{"formula": "LiIrB", "sg": "Fddd, no. 70", "case": "(010) surface, terminated by a half-occupied layer of Li, with B beneath", "xc": "r2SCAN", "outer atoms move out from slab middle (Li) [Å]": 0.23}
{"formula": "CuMnO₂", "sg": "C2/m, no. 12", "case": "(311̄) surface, CuMnO₂-terminated, with CuMnO₂ beneath", "xc": "r2SCAN+U", "outer atoms move out from slab middle (O) [Å]": -0.07, "outer atoms move out from slab middle (Cu) [Å]": -0.23, "outer atoms move out from slab middle (Mn) [Å]": -0.19}
{"formula": "K₄ThMo₄O₁₆", "sg": "I4₁/a, no. 88", "case": "(101) surface, terminated by O (out of KO), with K (out of KMo), Mo (out of KMo), 2 O, O, O, K (out of KO) and 2 O beneath", "xc": "r2SCAN", "outer atoms move out from slab middle (O) [Å]": -0.12}
{"formula": "SrPdPt", "sg": "Imma", "case": "(001) surface, ending in half a plane of Pd over Sr", "xc": "r2SCAN", "outer atoms move out from slab middle (Pd) [Å]": -0.21}
{"formula": "CsRb₂SiF₇", "sg": "P4/mbm, no. 127", "case": "(110) surface, terminated by a half-occupied layer of Cs₂F₂, with Rb beneath", "xc": "r2SCAN", "outer atoms move out from slab middle (Cs) [Å]": -0.14, "outer atoms move out from slab middle (F) [Å]": -0.22}
{"formula": "SmRhSi₃", "sg": "I4mm, no. 107", "case": "(100) surface, SmRhSi₃-terminated, with SmRhSi₃ beneath", "xc": "r2SCAN", "outer atoms move out from slab middle (Sm) [Å]": -0.20, "outer atoms move out from slab middle (Si) [Å]": -0.01, "outer atoms move out from slab middle (Rh) [Å]": -0.06}
{"formula": "layered hexagonal MgMoN₂", "case": "(101̄1) surface, terminated by a half-occupied layer of Mg, with Mo beneath", "xc": "r2SCAN", "outer atoms move out from slab middle (Mg) [Å]": -0.09}
{"formula": "CsCdAuS₂", "sg": "Cmme, no. 67", "case": "(111) surface, terminated by a half-occupied layer of Au, with Cs beneath", "xc": "r2SCAN+rVV10", "outer atoms move out from slab middle (Au) [Å]": -1.27}